Computed values

[DFT (r2SCAN)] Al-site Ni at the [1-10] symmetric tilt Σ3 (112) grain boundary in CsCl-type RhAl, one solute atom per 0.87 nm² (remark: not checked against measurements): segregation energy from a substitutional site in bulk RhAl (negative if bound) (most stable site) = -0.25 eV